half-Heusler TiPtSn in F-43m, No. 216, vanadium at the titanium position, 1 out of 8
functional: PET-OMat-S+D3(BJ) (machine-learned potential)
substitution energy: 1.59 eV

CaMg3H8 in Immm, No. 71, gallium at the magnesium position (site 1 of 2), 1 out of 6
functional: RPBE
remark: doubtful
substitution energy: 2.19 eV

Hf4CoIr3Sb4 in P-43m, Bi substituting for Sb, 1 in 8
functional: DFT-PBEsol
substitution energy: 1.00 eV

rutile (titanium dioxide), bismuth at the titanium position, 1 out of 8
functional: DFT-PBE
remark: doubtful: it includes the strain energy of another functional's geometry
substitution energy: 7.85 eV

Na2ZnGeO4 in C2/m, Ga substituting for Zn, 1 in 4
functional: BLYP
remark: doubtful: it includes the strain energy of another functional's geometry
substitution energy: 0.47 eV

In2BAs3 in P3m1, No. 156, germanium at the boron position, 1 in every 4, with +3% equibiaxial strain parallel to (0001) in the ordered crystal's frame
functional: DFT-PBE
remark: doubtful: the cells may differ in a second way, such as a distortion that only some of them made, so their differences needn't come from the stated change
substitution energy: -2.34 eV

ordered LaSe0.75S0.25 in Pm-3m, No. 221, nitrogen at the sulfur position, 1 out of 4
functional: DFT (r2SCAN)
substitution energy: 2.62 eV

ordered Mg0.5Zn0.5O in P-4m2, No. 115, indium at the zinc position, 1 out of 8
functional: PBE+D3(BJ)
remark: doubtful: it includes the strain energy of another functional's geometry
substitution energy: 1.03 eV

Bi3SbTe6, arsenic at the tellurium position (site 3 of 6) in a sheet, 1 out of 12
functional: DFT-PBE
substitution energy: 1.27 eV

ordered Sn0.5Ge0.5S2 in P-3m1, No. 164, phosphorus at the sulfur position (next to 3 Ge), 1 out of 16
functional: PET-OMat-S (machine-learned potential)
remark: doubtful: it includes the strain energy of another functional's geometry
substitution energy: 1.64 eV

CoNi2Si6 in Immm, No. 71, antimony at the silicon position (next to 2 Co and 2 Ni), 1 out of 24
functional: r2SCAN+SOC
remark: doubtful: it includes the strain energy of another functional's geometry
substitution energy: 2.23 eV

rutile-type zirconia in P4_2/mnm, No. 136, yttrium at the zirconium position, 1 out of 8
functional: PET-OMAD-S (machine-learned potential)
substitution energy: 2.23 eV

Nb2WVO8 in P2/m, No. 10, selenium at the oxygen position (next to 2 Nb and 1 W), 1 out of 16
functional: DFT (LDA)
substitution energy: 6.15 eV

In2AlAsSb2 in Imm2, No. 44, zinc at the aluminum position, -4.5% biaxial strain in the (001) plane ({001} in the parent tetragonal cell), 1/5 doping
functional: PBEsol+D3
remark: doubtful: it includes the strain energy of another functional's geometry
substitution energy: 0.78 eV

In2Ge2O7 in Fd-3m, Mg substituting for In, 1 in 8
functional: MACE-MPA-0 (machine-learned potential)
substitution energy: -1.59 eV

L12 TiPt3 in Pm-3m, No. 221, nickel at the platinum position, 1 out of 24
functional: DFT-PBEsol
substitution energy: 0.34 eV

ordered Sn0.5Ge0.5O2 in P-42_1m, No. 113, indium at the tin position, 1 out of 4
functional: DFT-PBEsol
substitution energy: 2.14 eV

molybdenite (molybdenum disulfide) in P6_3/mmc, No. 194, aluminum at the molybdenum position, 1 out of 8
functional: DFT (r2SCAN)
remark: doubtful: it includes the strain energy of another functional's geometry
substitution energy: 3.20 eV

Cu2Sb in P4/nmm, Ge substituting for Sb, 1 in 8
functional: MACE-MPA-0 (machine-learned potential)
substitution energy: 0.20 eV

Zr3TaAl2C2 in P3m1, No. 156, oxygen at the carbon position (next to 6 Zr), 1 out of 8
functional: MACE-MPA-0 (machine-learned potential)
substitution energy: -3.21 eV

ordered Cd0.4Hg0.2Zn0.4S in R3m, No. 160, copper at the zinc position (site 2 of 2), 1 out of 8
functional: DFT (r2SCAN)
substitution energy: 1.92 eV

Pt5InSi in P4/mmm, No. 123, antimony at the silicon position, 1 out of 4
functional: DFT (LDA)
substitution energy: 1.87 eV

α-Si3N4 in P31c, Ge substituting for Si (site 2 of 2), 1 in 12
functional: DFT (r2SCAN)
remark: doubtful: it includes the strain energy of another functional's geometry
substitution energy: 2.76 eV

ordered In0.25Ga0.75Se0.75S0.25 in P3m1, No. 156, tin at the indium position, 1 out of 4
functional: PBE+D3
remark: doubtful: it includes the strain energy of another functional's geometry
substitution energy: 1.01 eV

ordered Si2.5Ge1.5C in Cm, No. 8, indium at the silicon position (site 2 of 5), 1 out of 15
functional: DFT-PBEsol
remark: doubtful: it includes the strain energy of another functional's geometry
substitution energy: -1.18 eV

In2AsP in P3m1, Fe substituting for In (next to 1 As and 3 P), 1 in 18
functional: PET-OMat-S (machine-learned potential)
substitution energy: 1.48 eV

1T-titanium disulfide in P-3m1, No. 164, aluminum at the titanium position, 1 out of 9
functional: PET-MAD-S 1.6 (machine-learned potential)
remark: doubtful: it includes the strain energy of another functional's geometry
substitution energy: 2.20 eV

SrAg2 in Imma, Hf substituting for Sr, 1 in 8
functional: DFT (r2SCAN)
substitution energy: 2.59 eV

Ga2AlAs3 in P3m1, No. 156, bismuth at the arsenic position (next to 4 Ga), 1 out of 12
functional: PET-OMat-S (machine-learned potential)
substitution energy: 1.21 eV

ordered Sn0.5Si0.5O2 in Cmmm, No. 65, silver at the silicon position, 1 out of 4
functional: MACE-MPA-0 (machine-learned potential)
substitution energy: 8.35 eV

rubidium chloride in R-3m, No. 166, selenium at the chlorine position, doped at 1 in 16, biaxially strained by +1% in the (111) plane
functional: PET-OMat-S (machine-learned potential)
substitution energy: 3.15 eV

lead selenide in Cmcm, No. 63, tellurium at the selenium position, 1 out of 12
functional: DFT (LDA)
substitution energy: 0.42 eV